Simulation summary

* Ta2WN3, (10-10) film, about 9 Å thick (on the ordered crystal's own axes), with P for the outermost N: PBE workfunction 4.8 eV
* (1 0 0) TiCrSi$_2$ surface in Imm2, slab thickness = 8.9 Å: PBEsol (remark: doubtful) electronic density of states near the Fermi level (within about 0.2 eV) 0.691 states/eV per atom
* MoSSe in P$\bar{3}$m1, 2D slab, thickness 1 layer: LDA (remark: doubtful: it includes the strain energy of another functional's geometry) ΔE$_f$ -0.9 eV per atom
* (1 1 0) CsCl-type ScAl surface, slab thickness = 7.1 Å: RPBE workfunction 3.8 eV